Compound	Symmetry	System	Method	Remark	E_surf [J/m2]
Co6PdNi(11-20) slab	#156	thickness t = 6.3 Å	r²SCAN+rVV10	doubtful: it includes the strain energy of another functional's geometry	2.50
Ti2Pd3(100) slab	#63	thickness t = 7.0 Å	DFT-PBEsol	-	2.11
Ti4AuZnC2(11-20) slab	#187	thickness t = 7.6 Å	r²SCAN+SOC	doubtful: it includes the strain energy of another functional's geometry	2.13
Hf4RhIn(110) slab	#123	thickness t = 4.6 Å	DFT-PBEsol	-	1.79
Y4BiTe3(100) slab	#139	thickness t = 6.1 Å	DFT-r2SCAN	-	0.36
Mo4Rh5Zn	P4/mmm	(110) surface, 3.9 Å film	PET-MAD-S 1.6 (machine-learned potential)	-	2.70
WMo2Si6(001) slab	#69	thickness t = 6.8 Å	DFT-PBEsol	-	2.41
TiNb2Mo	Fm-3m	(110) surface, 11.3 Å film	DFT-HSE06	doubtful: it includes the strain energy of another functional's geometry	2.29
Sc2TeSe(11-20) slab	#194	thickness t = 9.7 Å	SCAN+rVV10	doubtful: it includes the strain energy of another functional's geometry	1.03
BaRhB	P4/nmm	(101) surface, 10.8 Å film	DFT (LDA)	doubtful: it includes the strain energy of another functional's geometry	0.99
Pd2Cu(001) slab	#139	thickness t = 11.0 Å	DFT-PBEsol	-	1.88
Li4CaSb2(10-11) slab	#166	thickness t = 7.9 Å	PET-MAD-S 1.6 (machine-learned potential)	-	0.61
HfGe(001) slab	#63	thickness t = 9.6 Å	DFT-HSE06	doubtful: it includes the strain energy of another functional's geometry	1.50
Ti4AuC2As(11-20) slab	#187	thickness t = 4.6 Å	PET-OMat-S (machine-learned potential)	-	1.98
ZrNi3Zn2(10-10) slab	#164	thickness t = 7.2 Å	AM05	doubtful: it includes the strain energy of another functional's geometry	2.35
ScV2B6(10-10) slab	#191	thickness t = 4.5 Å	DFT-r2SCAN	-	4.17
RuRh2Pd	R-3m	(10-10) surface, 7.7 Å film	DFT-PBEsol	-	2.71
Y4AgIn(110) slab	#123	thickness t = 10.0 Å	DFT-HSE06	doubtful: it includes the strain energy of another functional's geometry	0.92
La2AuZnSi2(11-20) slab	#187	thickness t = 4.3 Å	DFT-PBEsol	-	1.31
BaPt4Si4	I4/m	(001) surface, 4.6 Å film	MACE-MPA-0 (machine-learned potential)	-	0.89
Cd5S4Se	I-4	(100) surface, 4.6 Å film	DFT (LDA)	doubtful: it includes the strain energy of another functional's geometry	0.71
UPS(100) slab	#129	thickness t = 11.1 Å	DFT-r2SCAN	doubtful: it includes the strain energy of another functional's geometry	1.09
Hf8C2N3(110) slab	#12	thickness t = 11.0 Å	DFT (LDA)	doubtful: it includes the strain energy of another functional's geometry	2.67
Mo2Zn	P-3m1	(10-10) surface, 19.1 Å film	LDA (VWN)	doubtful: it includes the strain energy of another functional's geometry	3.25